DFT results

CaLaZn [I4mm]
functional: r²SCAN
remark: metallic, and in good metals electrons carry most of the heat
κ_el at room temperature from the Wiedemann–Franz relation: 7.0 W m-1 K-1
Pugh's ductility index (B/G): 1.50
longitudinal wave speed c_L: 3.59 km s⁻¹
transverse speed of sound: 2.13 km s⁻¹
average acoustic velocity: 2.36 km s⁻¹
Debye temperature: 224 K
minimum lattice thermal conductivity κ_min: 0.45 W m-1 K-1

Y2AgIn3 [P3m1]
functional: r²SCAN
ħω_p: 2.20 eV
rms band velocity at the Fermi level: 5.20 ×10⁵ m/s
product of electrical resistivity ρ and carrier mean free path λ: 54.5 ×10⁻¹⁶ Ω m²
minimum plasma frequency: 1.49 eV
largest principal plasma frequency: 2.49 eV
ρλ along the most favorable axis: 43.8 ×10⁻¹⁶ Ω m²

C10H8CaCuO11 [C2/c]
functional: r²SCAN+rVV10
ΔE_hull: 133 meV per atom
crystal binding energy relative to isolated atoms: 5.26 eV atom⁻¹
D_calc: 2.08 g/cc

RbPbVBr6 [C2]
functional: r²SCAN+U+rVV10 shifted to the HSE06 gap
computed absorption onset relative to the band gap: 0.02 eV
direct absorption edge (α = 10 μm⁻¹): 2.29 eV
direct-transition absorption coefficient α(589 nm): 0.00 per μm
ideal solar cell efficiency for a 0.5 μm thick absorber with direct absorption only: 17.1 %

MgZn2Se3 [Cc]
functional: HSE06
computed band gap E_g: 2.79 eV

K4SnTe2Se2 [Pnma]
functional: r²SCAN+rVV10
enthalpy of formation: -1.12 eV atom⁻¹

BaYSn3 [Cmcm]
functional: r²SCAN
ħω_p: 2.61 eV
rms band velocity at the Fermi level: 4.37 ×10⁵ m/s
product of electrical resistivity ρ and carrier mean free path λ: 34.4 ×10⁻¹⁶ Ω m²
minimum plasma frequency: 1.92 eV
largest principal plasma frequency: 3.35 eV
ρλ along the most favorable axis: 21.6 ×10⁻¹⁶ Ω m²

Ag3GaS3 [P21/c]
functional: r²SCAN
avg. Bader charge (Ag): 0.41 e
avg. Bader charge (Ga): 1.31 e
avg. Bader charge (S): -0.85 e